Q: What does DFT (PBEsol) give for a cadmium-on-gallium substitution (site 1 of 2) in ScInGaN3 (C2/m, #12) (substituted fraction x = 1/4)?
A: The substitution energy is 2.7 eV.

Task: estimate the DFT-LDA result for Cl substituting for F (site 3 of 3) in Mg2AgF5 (Cmcm) (1 in 30) (remark: doubtful: it includes the strain energy of another functional's geometry).
Answer: substitution energy 2.2 eV

Q: What does rVV10 give for a nitrogen-on-selenium substitution in 2H-tantalum(IV) selenide (substituted fraction x = 1/16)?
A: The substitution energy is 0.5 eV.

Q: What does r2SCAN meta-GGA give for In substituting for Zn in BeZnSi2P4 (I-4) (1 in 5)?
A: The substitution energy is 1.6 eV.

Task: estimate the DFT (PBEsol) result for Zr substituting for La in MgLa2SnO6 (R-3) (1 in 6).
Answer: substitution energy 2.2 eV

Q: What does r2SCAN meta-GGA give for an iodine-on-tellurium substitution (site 3 of 6) in CdZn3STe3 (Pm, #6) (substituted fraction x = 1/12)?
A: The substitution energy is 1.2 eV.

Q: What does HSE06 hybrid DFT give for a cadmium-on-molybdenum substitution in Mg2Mo3O8 (P6_3mc, #186) (substituted fraction x = 1/6) (remark: doubtful: this method may have relaxed the cell to another structure than the given one)?
A: The substitution energy is 3.5 eV.

Task: estimate the PET-OMat-S (machine-learned potential) result for a vanadium-on-scandium substitution in NiAs-type scandium monotelluride (substituted fraction x = 1/24).
Answer: substitution energy 2.1 eV

Q: What does r²SCAN+SOC give for a silicon-on-gallium substitution (site 3 of 4) in Ga4AlN2P3 (R3m, #160) (substituted fraction x = 1/12) (remark: doubtful: it includes the strain energy of another functional's geometry)?
A: The substitution energy is 0.6 eV.

Q: What does DFT (PBEsol) give for an arsenic-on-tellurium substitution (site 3 of 5) in Ge7S2Te5 (Cm, #8) (substituted fraction x = 1/15) (remark: doubtful: it relaxed to a cell whose proportions differ from the given one's by over 8%)?
A: The substitution energy is 0.6 eV.

Q: What does PET-OMat-S (machine-learned potential) give for a cadmium-on-silver substitution (site 1 of 3) in Ag2SnSe3 (Fdd2, #43) (substituted fraction x = 1/8)?
A: The substitution energy is -0.5 eV.

Task: estimate the HSE06 hybrid DFT result for As substituting for Ge in Ge2N2O (Cm) (1 in 12).
Answer: substitution energy 3.2 eV

Q: What does DFT-LDA give for a cadmium-on-aluminum substitution (site 1 of 2) in ScInAl2N4 (Pmm2, #25) (substituted fraction x = 1/8) (remark: doubtful: it includes the strain energy of another functional's geometry)?
A: The substitution energy is 5.3 eV.

Q: What does TM give for La substituting for Ca (9-fold site) in Ca5Cu2Cd (Fmmm) (1 in 20) (remark: doubtful: it includes the strain energy of another functional's geometry)?
A: The substitution energy is 0.1 eV.

Task: estimate the HSE06 hybrid DFT result for a gallium-on-zinc substitution (site 2 of 2) in Cs2Zn3S4 (Ibam, #72) (substituted fraction x = 1/12).
Answer: substitution energy 1.6 eV

Task: estimate the r2SCAN meta-GGA result for a zirconium-on-magnesium substitution in ringwoodite (dimagnesium silicate) (substituted fraction x = 1/8).
Answer: substitution energy 3.1 eV

Task: estimate the r2SCAN meta-GGA result for an yttrium-on-hafnium substitution in ScHfP2 (I4_1/amd, #141) (substituted fraction x = 1/8).
Answer: substitution energy -0.8 eV

Q: What does optPBE-vdW give for an arsenic-on-nitrogen substitution in CsBiN (C2/m, #12) (substituted fraction x = 1/8) (remark: doubtful: it includes the strain energy of another functional's geometry)?
A: The substitution energy is 1.3 eV.

Q: What does r²SCAN+SOC give for Te substituting for As (next to 1 Al and 3 Ga) in Ga2Al4N3As3 (P3m1) (1 in 9) (remark: doubtful: it includes the strain energy of another functional's geometry)?
A: The substitution energy is 1.6 eV.

Q: What does HSE06 hybrid DFT give for a tin-on-gallium substitution in RuCoGaGe (F-43m, #216) (substituted fraction x = 1/8) (remark: doubtful)?
A: The substitution energy is 1.9 eV.

Task: estimate the HSE06 hybrid DFT result for Sb substituting for Si (site 4 of 5) in MoSi5C6 (P3m1) (1 in 20).
Answer: substitution energy 3.9 eV

Q: What does DFT (PBEsol) give for a sodium-on-strontium substitution in Sr2Ag4GaSn3 (C222, #21) (substituted fraction x = 1/6)?
A: The substitution energy is 1.7 eV.

Task: estimate the HSE06 hybrid DFT result for a phosphorus-on-antimony substitution (next to 1 Al and 3 In) in InAlAsSb (Pm, #6) (substituted fraction x = 1/6).
Answer: substitution energy -0.5 eV

Task: estimate the mBEEF result for P substituting for O (site 2 of 2) in Pb3O4 (P42/mbc) (1 in 16) (remark: doubtful: it includes the strain energy of another functional's geometry).
Answer: substitution energy 4.3 eV